Calculated properties

| Compound | Space group | Case | Theory | DOS within ~0.4 eV of EF [states/eV per atom] |
|---|---|---|---|---|
| Zr2Sc4CoBi2 | Amm2 | - | GGA-PBEsol | 1.008 |
| Ni3ZnC | Pm-3m | aluminum substituting for zinc, on 1 of 8 sublattice sites | optB86b-vdW | 0.669 |
| Mo4Al3 | I4/mmm | tungsten substituting for molybdenum (next to 6 Al and 8 Mo), on 1 of 20 sublattice sites | GGA-PBEsol | 0.540 |
| Mg6RhPt | C2/m | - | r²SCAN | 0.326 |
| Ba8Au2AgP | P2/m | - | HISS | 0.666 |
| Mg2LaPd2 | I4/mmm | cerium substituting for lanthanum, on 1 of 5 sublattice sites | r²SCAN | 0.960 |
| BaNi2SnSb | P4/nmm | magnesium substituting for tin, 10% Mg-doped | r²SCAN+SOC | 0.711 |
| Ti3Sn | Pm-3m | zirconium substituting for tin, on 1 of 8 sublattice sites | r²SCAN+rVV10 | 1.262 |